Calculated properties

r²SCAN+rVV10 gives the etch step (*O)Si(OH)3 + H2O(g) → *OH + Si(OH)4(g) (H2O breaking the last Si-O back bond, with a neighbouring group of the surface as the proton's relay; once the site has reacted with 1 H2O) on low-quartz SiO$_2$ (0001) surface covered with geminal silanols at 9.7 OH groups per nm² (1.44 nm² cell) a ZPE correction to the activation energy from the adsorbed state of -0.04 eV, a zero-point vibrational energy (ZPVE) contribution to the transition state energy relative to isolated reactants of 0.07 eV, a ZPE correction to the reactant adsorption energy of 0.11 eV and a ZPE correction to the reaction energy (separated reactants → separated products) of 0.01 eV.
r²SCAN+rVV10 predicts that the etch step Cl2(g) → 2 Cl (together on the site's own Si), with the surface's Ge-Si (the named bond) and Si-Cl parted (the first reaction of Cl2 near the Si-Ge back bond of (*Ge)(*Si)SiCl2; once the site has reacted with 1 Cl2) on Si$_{0.5}$Ge$_{0.5}$(100) (2×1) reconstruction with one Cl on each atom of the dimers (1.22 nm² cell) (remark: includes the strain of a crowded layer; one random arrangement of the alloy) has a zero-point correction to the activation barrier from the adsorbed state of -0.01 eV, a ZPE correction to E$_{TS}$ (referenced to separated reactants) of 0.00 eV, a zero-point correction to the adsorption energy before reaction of 0.01 eV and a zero-point energy correction to the reaction energy, from separated reactants to product of 0.04 eV.
r²SCAN+rVV10 gives the reaction BCl3 → BCl2* + Cl* (dissociative adsorption) on clean Mo(110) (1.12 nm² cell) a zero-point energy correction to the activation energy from the adsorbed state of -0.02 eV, a zero-point vibrational energy (ZPVE) correction to the TS energy, relative to the separated reactants of -0.03 eV, a zero-point energy correction to the adsorption energy before reaction of -0.01 eV and a zero-point energy correction to the reaction energy from the separated reactants to the product of -0.03 eV.
r²SCAN+rVV10 gives the etch step (*Si)(*SiH)2SiH + HF(g) → (*SiH)2SiHF + *SiH (HF breaking the Si-Si back bond) on H/Si(110) at a coverage of one H on every top-layer Si atom (1.25 nm² cell) a ZPE correction to the activation energy from the adsorbed state of -0.05 eV, a zero-point vibrational energy (ZPVE) contribution to the transition state energy relative to isolated reactants of -0.03 eV, a ZPE correction to the reactant adsorption energy of 0.02 eV and a ZPE correction to the reaction energy (separated reactants → product) of 0.03 eV.
r²SCAN+rVV10 gives the etch step *RuO + *F → RuOF(g) (the Ru is an adatom, and takes F from the terrace) on Ru(0001) bearing 1.0 terrace F per nm² (1.01 nm² cell) (remark: the saddle may be that of another motion) a ZPE(TS) − ZPE(IS) of -0.02 eV.
r²SCAN+rVV10 gives the ligand transfer O* + SOCl2 → O-SOCl* + Cl*, which hands Cl to a top Mo atom (originally bonded to 6 O) on α-MoO$_3$ (010), clean surface (1.29 nm² cell) (remark: the slab may be too thin) a zero-point correction to the activation barrier from the adsorbed state of 0.00 eV, a ZPE correction to E$_{TS}$ (referenced to separated reactants) of 0.01 eV, a zero-point correction to the adsorption energy before reaction of 0.01 eV and a zero-point energy correction to the reaction energy, from separated reactants to product of 0.03 eV.
r²SCAN+rVV10 predicts that the reaction F* + SiF3* → SiF4 (ligand's removal by a reducing agent's fragment; following SiF4 → SiF3* + F*; the grafted Si is bonded to one Ir of the surface) on clean Ir(111) (1.02 nm² cell) has an E$_{ZPE}$(TS) − E$_{ZPE}$(initial state) of 0.00 eV and a zero-point vibrational energy (ZPVE) correction to the reaction energy for forming the separated products of 0.02 eV.
r²SCAN+rVV10 gives the reaction SiMe3* → SiMe2* + Me* (further dissociation; following SiMe3(NMe2) → SiMe3* + NMe2*; the grafted Si is bonded to three Cu of the surface) on clean Cu(111) (0.88 nm² cell) an E$_{ZPE}$(TS) − E$_{ZPE}$(initial state) of -0.06 eV and a ZPE correction to the reaction energy of -0.08 eV.
r²SCAN+rVV10 predicts that the etch step (*Ge)2(*GeH)GeF + HF(g) + H2O(g) → (*Ge)(*GeH)GeF2 + *GeH + H2O(g) (HF breaking the Ge-Ge back bond, with H2O as the proton's relay) on H-terminated Ge(100)-(2×1) (one H per dimer atom) (1.28 nm² cell) has a ZPE correction to the activation energy from the adsorbed state of -0.15 eV, a zero-point vibrational energy (ZPVE) contribution to the transition state energy relative to isolated reactants of 0.03 eV, a ZPVE correction to ΔE$_{coads}$ of the two molecules in the pre-reaction state of 0.18 eV and a ZPE correction to the reaction energy (separated reactants → separated products) of 0.00 eV.
r²SCAN+rVV10 predicts that the etch step (*C)3SiF + H(g) → (*C)2SiHF + *C• (H• breaking the Si-C back bond, from the Si side) on 4H-SiC(0001), with one F on each top Si atom (0.98 nm² cell) (remark: on the hexagonally stacked one of this polytype's two terraces) has a ZPE correction to the activation energy from the adsorbed state of 0.10 eV, a zero-point vibrational energy (ZPVE) contribution to the transition state energy relative to isolated reactants of 0.12 eV, a ZPE correction to the reactant adsorption energy of 0.02 eV and a ZPE correction to the reaction energy (separated reactants → product) of 0.20 eV.
r²SCAN+rVV10 predicts that the ligand transfer F* + Hhfac → hfac* + HF, which hands hfac to a top Zn atom (originally bonded to 4 F and 1 O) on fluorinated wurtzite ZnO(10-10), with 11.9 F per nm² (1.34 nm² cell) (remark: the saddle may be that of another motion; the surface is metastable, as it has a lower form) has a zero-point correction to the activation barrier from the adsorbed state of 0.00 eV and a ZPE correction to E$_{TS}$ (referenced to separated reactants) of 0.01 eV.
r²SCAN+rVV10 predicts that the reaction O-H* + HfCl4 → O-HfCl3* + HCl (first ligand exchange) on hydroxylated α-Al2O3(0001), with 5.1 terminal OH and 5.1 bridging OH per nm² (1.37 nm² cell) (remark: other bonds change too) has a zero-point energy correction to the activation barrier from the adsorbed state of -0.16 eV.